Calculations on an O atom (bonded to 1 Ga and 3 Zn; 3.29 Å from the defect) at interstitial H (charge +1; as a hydroxyl; nearest metals Zn at 2.4 Å, Ga at 2.4 Å, Ga at 2.5 Å, Zn at 2.6 Å and Ga at 2.7 Å) in a-GaZnO (Ga:Zn = 2:1) with r²SCAN (remark: such values missed their lab check; a learned potential made the glass) yield a quadrupole coupling C_Q of ¹⁷O of -1.53 MHz and a field-gradient asymmetry η of 0.55.
Calculations on an O atom (bonded to 1 In and 3 Zn; 3.01 Å from the defect) at an O vacancy holding two H (charge +2; as one H on metal and a hydroxyl; the missing O was bonded to 4 Zn; nearest metals Zn at 1.9 Å, Zn at 2.0 Å, Zn at 2.2 Å, Zn at 2.4 Å and Zn at 2.7 Å) in amorphous In-Zn oxide (In:Zn = 1:5) with r²SCAN (remark: such values missed their lab check; a learned potential made the glass) yield a quadrupole coupling C_Q of ¹⁷O of 1.06 MHz and a field-gradient asymmetry η of 0.40.
Calculations on an O atom (bonded to 1 In and 2 Ga; 3.31 Å from the defect) at interstitial H (charge +1; as a hydroxyl; nearest metals Ga at 2.5 Å, Ga at 2.6 Å, In at 2.8 Å, Ga at 2.8 Å and Ga at 2.8 Å) in a-InGaO (In:Ga = 1:5) with HSE06 on r2SCAN geometries (remark: such values missed their lab check; a learned potential made the glass; includes a lasting rearrangement of the glass) yield a quadrupole coupling C_Q of ¹⁷O of 5.99 MHz.
With HSE06 on r2SCAN geometries, we obtain for an O atom (bonded to 4 Zn; 3.15 Å from the defect) at an O vacancy (charge +2; the missing O was bonded to 5 Zn; nearest metals Zn at 2.0 Å, Zn at 2.1 Å, Zn at 2.1 Å, Zn at 2.5 Å and Zn at 2.5 Å) in amorphous In-Zn oxide (In:Zn = 1:2) (remark: such values missed their lab check; a learned potential made the glass; includes a lasting rearrangement of the glass) a quadrupole coupling C_Q of ¹⁷O of 2.72 MHz.
Calculations on an O atom (bonded to 4 In; 2.75 Å from the defect) at interstitial H (charge -1; as a hydroxyl; nearest metals In at 2.3 Å, In at 2.6 Å, In at 2.7 Å, In at 2.9 Å and In at 3.0 Å) in amorphous In2O3 with HSE06 on r2SCAN geometries (remark: such values missed their lab check; a learned potential made the glass; metals trap two of the electrons, and in HSE06 such forms are almost never as stable as charge +1; includes a lasting rearrangement of the glass) yield a quadrupole coupling C_Q of ¹⁷O of -2.16 MHz.
With LAK on r2SCAN geometries, we obtain for an O atom (bonded to 2 In, 1 Ga and 1 Zn; 3.08 Å from the defect) at an O vacancy with one H 2.3 Å away (charge -1; as H on metal; the missing O was bonded to 2 In and 1 Ga; the metals nearest to the vacant site are Ga at 1.4 Å, In at 1.8 Å, In at 2.2 Å, Ga at 3.3 Å and Zn at 3.5 Å) in amorphous InGaZnO4 (cooled at 3 K/ps) (remark: such values missed their lab check; a learned potential made the glass; metals trap two of the electrons, and in HSE06 such forms are almost never as stable as charge +1) a quadrupole coupling C_Q of ¹⁷O of 2.48 MHz.
Calculations on an O atom (bonded to 4 In; 2.67 Å from the defect) (the lower in coupling of 2 such) at an O vacancy holding two H (charge 0; as two H on metals; the missing O was bonded to 3 In and 1 Ga; nearest metals In at 2.1 Å, Ga at 2.2 Å, In at 2.3 Å, In at 2.4 Å and In at 3.3 Å) in a-InGaO (In:Ga = 3:1) with r²SCAN (remark: such values missed their lab check; a learned potential made the glass) yield a quadrupole coupling C_Q of ¹⁷O of 2.16 MHz and a field-gradient asymmetry η of 0.76.
Calculations on an O atom (bonded to 2 In and 2 Ga; to 1 In and 2 Ga without the defect; 3.11 Å from the defect) at interstitial H (charge -1; as H on metal; nearest metals Ga at 1.8 Å, In at 1.9 Å, Ga at 2.8 Å, Ga at 3.0 Å and Zn at 3.2 Å) in amorphous multicomponent oxide with In, Ga and Zn cations in a mole ratio of 1:4:1 with LAK on r2SCAN geometries (remark: such values missed their lab check; a learned potential made the glass; usually not the lowest form at this charge) yield a quadrupole coupling C_Q of ¹⁷O of 2.90 MHz.
Calculations on an O atom (bonded to 4 Zn; 3.24 Å from the defect) at interstitial H (charge -1; as H on metal; nearest metals Zn at 1.6 Å, In at 1.9 Å, In at 3.1 Å, In at 3.3 Å and Zn at 3.5 Å) in amorphous multicomponent oxide with In, Ga and Zn cations in a mole ratio of 2:1:3 with r²SCAN (remark: such values missed their lab check; a learned potential made the glass; usually not the lowest form at this charge) yield a quadrupole coupling C_Q of ¹⁷O of -1.15 MHz and a field-gradient asymmetry η of 0.88.
With r²SCAN, we obtain for an O atom (bonded to 3 In and 1 Ga; 2.86 Å from the defect) at an O vacancy holding one H (charge -1; as H on metal; the missing O was bonded to 2 In and 2 Ga; nearest metals Ga at 1.9 Å, In at 2.1 Å, In at 2.2 Å, Ga at 2.3 Å and Ga at 3.6 Å) in a-InGaO (In:Ga = 1:1) (remark: such values missed their lab check; a learned potential made the glass; metals trap two of the electrons, and in HSE06 such forms are almost never as stable as charge +1; the sign means little, as η is near 1) a quadrupole coupling C_Q of ¹⁷O of 1.54 MHz and a field-gradient asymmetry η of 0.93.
With LAK on r2SCAN geometries, we obtain for an O atom (bonded to 2 In, 1 Ga and 1 Zn; 3.30 Å from the defect) at an O vacancy (charge 0; the missing O was bonded to 1 In, 1 Ga and 1 Zn; nearest metals In at 1.8 Å, Ga at 2.5 Å, Zn at 2.6 Å, Zn at 2.7 Å and In at 3.3 Å) in amorphous multicomponent oxide with In, Ga and Zn cations in a mole ratio of 3:2:1 (remark: such values missed their lab check; a learned potential made the glass; it may ionize in a larger cell) a quadrupole coupling C_Q of ¹⁷O of -2.46 MHz.
With r²SCAN, we obtain for an O atom (bonded to 1 In and 2 Ga; 3.63 Å from the defect) at interstitial H (charge +1; as a hydroxyl; nearest metals Ga at 2.4 Å, Ga at 2.5 Å, Ga at 3.2 Å, Ga at 3.2 Å and In at 3.5 Å) in amorphous multicomponent oxide with In, Ga and Zn cations in a mole ratio of 2:3:1 (remark: such values missed their lab check; a learned potential made the glass; includes a lasting rearrangement of the glass) a quadrupole coupling C_Q of ¹⁷O of 5.29 MHz and a field-gradient asymmetry η of 0.58.
With HSE06 on r2SCAN geometries, we obtain for an O atom (bonded to 2 Ga and 1 Zn; 2.91 Å from the defect) at interstitial H (charge -1; as H on metal; nearest metals Zn at 1.7 Å, Zn at 1.7 Å, Zn at 3.2 Å, Ga at 3.3 Å and Ga at 3.3 Å) in a-GaZnO (Ga:Zn = 1:1) (remark: such values missed their lab check; a learned potential made the glass; usually not the lowest form at this charge) a quadrupole coupling C_Q of ¹⁷O of 6.33 MHz.
With HSE06 on r2SCAN geometries, we obtain for an O atom (bonded to 1 Ga and 2 Zn; 2.86 Å from the defect) at an O vacancy (charge 0; the missing O was bonded to 1 Ga and 3 Zn; nearest metals Ga at 1.4 Å, Zn at 1.6 Å, Zn at 2.2 Å, Zn at 2.3 Å and Zn at 3.2 Å) in amorphous Ga-Zn oxide (Ga:Zn = 1:2) (remark: such values missed their lab check; a learned potential made the glass) a quadrupole coupling C_Q of ¹⁷O of 3.33 MHz.
Calculations on an O atom (bonded to 1 In and 2 Ga; 3.35 Å from the defect) at interstitial H (charge +1; as a hydroxyl; nearest metals Ga at 2.4 Å, In at 2.8 Å, Ga at 2.8 Å, In at 3.0 Å and Ga at 3.1 Å) in a-InGaO (In:Ga = 1:2) with LAK on r2SCAN geometries (remark: such values missed their lab check; a learned potential made the glass) yield a quadrupole coupling C_Q of ¹⁷O of 4.71 MHz.
With HSE06 on r2SCAN geometries, we obtain for an O atom (bonded to 3 Ga; 3.23 Å from the defect) at an O vacancy holding one H (charge -1; as H on metal; the missing O was bonded to 3 Ga; nearest metals Ga at 1.4 Å, Ga at 1.5 Å, Ga at 2.6 Å, Ga at 2.8 Å and Ga at 3.4 Å) in Ga₂O₃ (amorphous) (remark: such values missed their lab check; a learned potential made the glass; the structure isn't a minimum in HSE06; metals trap two of the electrons) a quadrupole coupling C_Q of ¹⁷O of 5.44 MHz.